According to r2SCAN+rVV10, the reaction HCOOH → O2CH* + H* (by O-H scission, opening one of the surface's Si-O bonds) on methylated a-SiO2 (SiOCH model) with 2.8 Si-CH3 and 1.4 OH per nm² (slab cell with a surface area of 1.45 nm²) (remark: one patch of a glass that a learned potential made; the slab may have a lower form) has a H-O distance at the transition state (a bond that the reaction forms) of 1.00 Å, a O-Si distance at the transition state (a bond that the reaction forms) of 1.76 Å, a O-H distance at the transition state (a bond that the reaction breaks) of 1.60 Å, a O-Si distance at the transition state (a bond that the reaction breaks) of 2.27 Å and a lower bound on the transition state's imaginary frequency of 113 cm-1.